Crystal; Space group; Case; Theory; Remark; Substitution energy [eV]
Cr3Si-type AlMo₃; -; rhenium at the molybdenum position, 1 in 24; hybrid DFT (HSE06); -; -0.03
zinc telluride (ZnTe); -; zirconium at the zinc position, 1 in 16; DFT (PBEsol); -; 1.42
Ti₂In₂O₇; No. 12; phosphorus at the oxygen position (2-fold site), 1 in 21; hybrid DFT (HSE06); doubtful: it includes the strain energy of another functional's geometry; 6.91
tin sesquisulfide (Sn₂S₃); -; antimony at the sulfur position (2-fold site) in a sheet, 1 in 18; MACE-MPA-0 (machine-learned potential); -; 1.25
RuMo₂Ti₂; No. 139; scandium at the titanium position, 1 in 10; hybrid DFT (HSE06); -; 0.87
InTi₃N; No. 65; arsenic at the nitrogen position, 1 in 6; DFT (r2SCAN); -; 3.96
ordered YTe₀.₅S₀.₅; No. 160; iodine at the tellurium position, 1 in 13; vdW-DF-cx; doubtful: it includes the strain energy of another functional's geometry; 0.74
uranium trisilicide (USi₃); No. 221; zirconium at the uranium position, 1 in 8; DFT (PBEsol); -; 0.48